First-principles data

V-doped Σ3 (111)[1$\bar{1}$0] symmetric tilt grain boundary of fcc Cu, solute concentration at the boundary of 1 atom/0.66 nm² by RPBE (remark: only its sign in r2SCAN was checked against measurements) → Rice-Wang change in cleavage work per impurity atom (negative when embrittling), impurity at its minimum-energy site on either cleaved surface -0.02 eV